Calculated properties

At the PBEsol ΔSCF on r2SCAN+rVV10 geometries level, a Cl atom (in Cl3Si; bonded to Si, and to Ti of the surface; one of 2 alike) of reacted SiCl4 (split into Cl3Si (on Si and Ti) and Cl (on Ti)) on clean (001)-oriented C54 TiSi2 surface (θ = 0.64 nm⁻²) (remark: not checked against measurements; the thin slab distorts; the surface is metastable, as it has a lower form; other products may be lower) shows a ΔBE(Cl 2p3/2) vs. Cl bonded to Si in SiCl4(g) (adsorbate-free surface work function Φ added) of -2.76 eV.

At the HSE06 ΔSCF on r2SCAN+rVV10 geometries level, a Cl atom (bonded to Si, and to Al of the surface; one of 2 alike) of intact adsorbed Si2Cl6 on bare α-Al2O3 (0001) substrate (θ = 0.73 nm⁻²) (remark: not checked against measurements; at best metastable, as a reacted form is lower) shows a Cl 2p3/2 binding energy shift relative to Cl bonded to Si in gas-phase Si2Cl6 of 0.16 eV.

At the r2SCAN ΔSCF on r2SCAN+rVV10 geometries level, a Cl atom (bonded to Zr; one of 4 alike) of intact adsorbed ZrCl4 on am-SiO2 with a surface OH concentration of 4.1 per nm² (θ = 0.69 nm⁻²) (remark: not checked against measurements; one small patch, and a learned potential made the glass; the surface is metastable, as it has a lower form) shows a Cl 2p3/2 binding energy shift relative to Cl bonded to Zr in gas-phase ZrCl4 of -1.91 eV, an initial-state part of BE(Cl 2p3/2) − BE(2p3/2 of Zr-bonded Cl in ZrCl4 gas) of -1.16 eV and a Cl 2p3/2 final-state shift (screening part only) vs. Zr-bonded Cl in ZrCl4(g) of -0.75 eV.

According to RPBE ΔSCF on r2SCAN+rVV10 geometries, a Cl atom (bonded to Si of the surface) of reacted MoOCl4 (split into Cl3MoO (on Ni and Si) and Cl (on Si)) on bare NiSi(010), in the setting Pnma, whose b is the shortest axis (coverage 0.89 per nm²) (remark: not checked against measurements; the thin slab distorts; the surface is metastable, as it has a lower form; other products may be lower) has a ΔBE(Cl 2p3/2) vs. Cl bonded to Mo in MoOCl4(g) (adsorbate-free surface work function Φ added) of -2.73 eV.

At the PBEsol ΔSCF on r2SCAN+rVV10 geometries level, a Cl atom (in Cl2Si; bonded to Si) of reacted SiH2Cl2 (split into Cl2Si (on Rh) and 2 × H (on Rh)) on bare Rh(111) slab (θ = 1.01 nm⁻²) (remark: not checked against measurements; other products may be lower) shows a ΔBE(Cl 2p3/2) vs. Cl bonded to Si in SiH2Cl2(g) (adsorbate-free surface work function Φ added) of -2.25 eV.

At the PBEsol ΔSCF on r2SCAN+rVV10 geometries level, a Cl atom (bonded to Al; one of 3 alike) of intact adsorbed AlCl3 on Si0.5Ge0.5(100)-(2×1), with one H on each dimer atom (coverage 0.82 per nm²) (remark: not checked against measurements; one random arrangement of the alloy) shows a Cl 2p3/2 binding energy shift relative to Cl bonded to Al in gas-phase AlCl3 of -2.63 eV.

At the RPBE ΔSCF on r2SCAN+rVV10 geometries level, a Cl atom (bonded to Ti of the surface) of the adsorbed product of the step MoO2Cl2 → MoO2Cl* + Cl* on clean TiN(100) surface (θ = 0.86 nm⁻²) (remark: not checked against measurements; the product may have lower forms) shows a ΔBE(Cl 2p3/2) vs. Cl bonded to Mo in MoO2Cl2(g) (adsorbate-free surface work function Φ added) of -5.77 eV.

At the PBEsol ΔSCF on r2SCAN+rVV10 geometries level, a Cl atom (bonded to Si, and to Mo of the surface; one of 3 alike) of intact adsorbed SiCl4 on bare Mo(110) slab (θ = 0.89 nm⁻²) (remark: not checked against measurements; at best metastable, as a reacted form is lower) shows a ΔBE(Cl 2p3/2) vs. Cl bonded to Si in SiCl4(g) (adsorbate-free surface work function Φ added) of -1.27 eV.

According to PBEsol ΔSCF on r2SCAN+rVV10 geometries, a Cl atom (bonded to 3 Ir of the surface) of reacted SiCl4 (split into Cl3Si (on Ir) and Cl (on Ir)) on bare Ir(111) slab (θ = 0.98 nm⁻²) (remark: not checked against measurements; other products may be lower) has a ΔBE(Cl 2p3/2) vs. Cl bonded to Si in SiCl4(g) (adsorbate-free surface work function Φ added) of -2.16 eV.

According to RPBE ΔSCF on r2SCAN+rVV10 geometries, a Cl atom (bonded to Al, and to Al of the surface; one of 2 alike) of intact adsorbed AlCl3 on bare Al(111) slab (θ = 0.91 nm⁻²) (remark: not checked against measurements) has a ΔBE(Cl 2p3/2) vs. Cl bonded to Al in AlCl3(g) (adsorbate-free surface work function Φ added) of -3.18 eV.

At the r2SCAN ΔSCF on r2SCAN+rVV10 geometries level, a Cl atom (bonded to Si; accepting 2 H bonds from O; one of 2 alike) of intact adsorbed SiCl4 on hydroxylated MgO(111) substrate with 13.1 × 10¹⁴ bridging OH groups/cm² (θ = 1.09 nm⁻²) (remark: not checked against measurements; a bond of the surface opens) shows a Cl 2p3/2 binding energy shift relative to Cl bonded to Si in gas-phase SiCl4 of -5.29 eV, an initial-state part of BE(Cl 2p3/2) − BE(2p3/2 of Si-bonded Cl in SiCl4 gas) of -4.10 eV and a Cl 2p3/2 final-state shift (screening part only) vs. Si-bonded Cl in SiCl4(g) of -1.19 eV.

At the PBEsol ΔSCF on r2SCAN+rVV10 geometries level, a Cl atom (bonded to 3 Ru of the surface) of adsorbed atomic Cl on Ru(0001), with a full layer of H in fcc hollows (coverage 0.99 per nm²) (remark: not checked against measurements) shows a ΔBE(Cl 2p3/2) vs. Cl bonded to H in HCl(g) (adsorbate-free surface work function Φ added) of -3.81 eV.

According to PBEsol ΔSCF on r2SCAN+rVV10 geometries, a Cl atom (bonded to Si) of intact adsorbed SiCl4 on hydroxylated m-HfO2(-111) with terminal and bridging OH coverages of 2.3 and 2.3 nm⁻² (θ = 0.76 nm⁻²) (remark: not checked against measurements; at best metastable, as a reacted form is lower) has a Cl 2p3/2 binding energy shift relative to Cl bonded to Si in gas-phase SiCl4 of -1.84 eV.

According to r2SCAN ΔSCF on r2SCAN+rVV10 geometries, a Cl atom (bonded to Ta, and to Si of the surface; one of 2 alike) of intact adsorbed TaCl5 on bare Si(100), with buckled dimers (p(2×2)) (coverage 0.85 per nm²) (remark: not checked against measurements; partly dissociated, with a bond stretched by over 18%; at best metastable, as a reacted form is lower) has a Cl 2p3/2 CLS (ref. Cl bonded to Ta in TaCl5 gas, heavy-neighbour distance 2.27 Å) of -1.79 eV, an initial-state part of the Cl 2p3/2 shift (relative to Cl bonded to Ta in gaseous TaCl5, 2.27 Å from its heavy neighbour) of 0.21 eV and a final-state (screening) part of the Cl 2p3/2 shift (relative to Cl bonded to Ta in gaseous TaCl5, 2.27 Å from its heavy neighbour) of -2.00 eV.

At the RPBE ΔSCF on r2SCAN+rVV10 geometries level, a Cl atom (bonded to 3 W of the surface) of reacted AlMe2Cl (split into C2H6Al (on W) and Cl (on W)) on bare W(110) slab (θ = 0.88 nm⁻²) (remark: not checked against measurements; other products may be lower) shows a core-level Cl 2p3/2 binding-energy shift (relative to Cl bonded to Al in gaseous AlMe2Cl, after adding the adsorbate-free surface's work function) of -0.91 eV.

According to r2SCAN ΔSCF on r2SCAN+rVV10 geometries, a Cl atom (bonded to Sn; accepting 2 H bonds from N; one of 4 alike) of intact adsorbed SnCl4 on β-Si3N4(0001) termination carrying 6.0 NH2 + 6.0 NH per nm² (θ = 0.67 nm⁻²) (remark: not checked against measurements) has a Cl 2p3/2 binding energy shift relative to Cl bonded to Sn in gas-phase SnCl4 of -3.53 eV, an initial-state part of BE(Cl 2p3/2) − BE(2p3/2 of Sn-bonded Cl in SnCl4 gas) of -2.45 eV and a Cl 2p3/2 final-state shift (screening part only) vs. Sn-bonded Cl in SnCl4(g) of -1.08 eV.

According to RPBE ΔSCF on r2SCAN+rVV10 geometries, a Cl atom (in Cl3Si; bonded to Si; one of 2 alike) of reacted SiCl4 (split into Cl3Si (on Cu) and Cl (on Cu)) on bare Cu(111) (coverage 1.14 per nm²) (remark: not checked against measurements; other products may be lower) has a ΔBE(Cl 2p3/2) vs. Cl bonded to Si in SiCl4(g) (adsorbate-free surface work function Φ added) of -3.00 eV.

According to HSE06 ΔSCF on r2SCAN+rVV10 geometries, a Cl atom (in ClF; bonded to F, and to 2 O of the surface) of reacted ClF3 (split into ClF (on O) and 2 × F (on Zr)) on hydroxylated monoclinic ZrO2(-111), with 4.5 bridging OH per nm² (coverage 0.75 per nm²) (remark: not checked against measurements; other products may be lower; less sure, as electrons probably drifted into a level that the hole pulls down) has a Cl 2p3/2 binding energy shift relative to Cl bonded to 3 F in gas-phase ClF3 of -4.66 eV.

According to HSE06 ΔSCF on r2SCAN+rVV10 geometries, a Cl atom (in Cl3Si; bonded to Si; Cl-Si 1.98 Å; one of 2 alike) of reacted SiCl4 (split into Cl3Si (on F) and Cl (on Al)) on AlN(0001), with three F for every four top Al atoms (coverage 1.00 per nm²) (remark: not checked against measurements; the slab has an unscreened polarization field; other products may be lower) has a Cl 2p3/2 binding energy shift relative to Cl bonded to Si in gas-phase SiCl4 of 0.13 eV.

According to PBEsol ΔSCF on r2SCAN+rVV10 geometries, a Cl atom (in ClMoO2; bonded to Mo) of the adsorbed product of the step O-H* + MoO2Cl2 → O-MoO2Cl* + HCl on hydroxylated bixbyite Y2O3(111), with 3.1 bridging OH per nm² (coverage 0.52 per nm²) (remark: not checked against measurements; the product may have lower forms; less sure, as electrons probably drifted into a level that the hole pulls down) has a Cl 2p3/2 binding energy shift relative to Cl bonded to Mo in gas-phase MoO2Cl2 of -2.04 eV.

According to RPBE ΔSCF on r2SCAN+rVV10 geometries, a Cl atom (in Cl2In; bonded to In, and to Si of the surface) of reacted InCl3 (split into Cl2In (on Co and Si) and Cl (on Co and Si)) on Si-terminated bare CoSi2(111) surface (outermost trilayer Si-Co-Si) (θ = 0.91 nm⁻²) (remark: not checked against measurements; other products may be lower) has a ΔBE(Cl 2p3/2) vs. Cl bonded to In in InCl3(g) (adsorbate-free surface work function Φ added) of -2.15 eV.